{"compound": "Au3 Sr1 Zn2", "space_group": "P6/mmm", "system": "Ga_Zn, 1 of 12 replaced", "method": "PBEsol", "substitution energy [eV]": -0.08}
{"compound": "MoSi2-type Au2Al", "system": "Mg_Al, 1 of 9 replaced", "method": "r²SCAN", "lattice constant a [Å]": 3.329, "lattice constant c [Å]": 8.919, "mean distance from the doped site to its 14 nearest neighbours [Å]": 2.958, "change in volume per atom [%]": 0.624}
{"compound": "Co1 Cu1 O3", "space_group": "R-3", "method": "r²SCAN", "lattice constant a [Å]": 4.832, "lattice constant c [Å]": 13.28}
{"compound": "Al4 As5 Ga4 Sb3", "space_group": "P3m1", "system": "Zn_Ga (site 2 of 4), 1 of 12 replaced", "method": "N12", "remark": "doubtful: it includes the strain energy of another functional's geometry", "substitution energy [eV]": 0.55}
{"compound": "Ag2 Ge1 Hg1 Te4", "space_group": "I-4", "method": "r²SCAN", "lattice constant a [Å]": 6.430, "lattice constant c [Å]": 12.51}
{"compound": "CuZn2Al", "space_group": "I4/mmm", "system": "neutral Cu vacancy, 36-atom cell", "method": "HSE06", "density of states within about 0.4 eV of the Fermi level [states/eV per atom]": 0.272}
{"compound": "Be1 P4 Si2 Zn1", "space_group": "I-4", "method": "HSE06", "calculated widest gap near the Fermi level [eV]": 2.009, "calculated gap between filled and empty levels [eV]": 2.009}
{"compound": "Cr1 F2 O8 P2 V1", "space_group": "P-1", "system": "neutral Cr_P, 28-atom supercell", "method": "SCAN0", "calculated widest gap near the Fermi level [eV]": 3.246, "calculated gap between filled and empty levels [eV]": 3.246, "net spin moment of the cell [μB]": 7, "largest spin moment on one atom [μB]": 2.849}
{"compound": "Au1 Ga1 Zr1", "space_group": "F-43m", "method": "PBEsol", "remark": "doubtful", "hole mass (harmonic mean over directions) [m_e]": 0.273}
{"compound": "Cd1 Hg2 Te4 Zn1", "space_group": "P-42m", "system": "Ag_Zn, 1 of 4 replaced", "method": "HSE06", "calculated widest gap near the Fermi level [eV]": 0.726, "calculated gap between filled and empty levels [eV]": 0.000}
{"compound": "Cl6 Hg3 S2 Zr1", "space_group": "P2_1/c", "system": "neutral V_Zr, vs. pure elements, 48 atoms/cell", "method": "MACE-MPA-0 (machine-learned potential)", "remark": "doubtful: the cell, or its vacuum, may be too small for this result", "formation energy [eV]": 10.50}
{"compound": "(11-20)-oriented C3 Cr2 N1 Ti2 surface", "space_group": "R-3m", "system": "thickness t = 5.9 Å", "method": "PBEsol", "density of states within about 0.2 eV of the Fermi level [states/eV per atom]": 0.596}